First-principles data

Calculations on a (110)-oriented surface of orthorhombic Ta2O5 (tantalum pentoxide) [Cmmm] (14.9 Å slab) with HSE06@PBE yield a calculated band gap of 4.13 eV. When Ta2O5 (phase not stated) is measured, the band gap is 4.0 eV (n-type).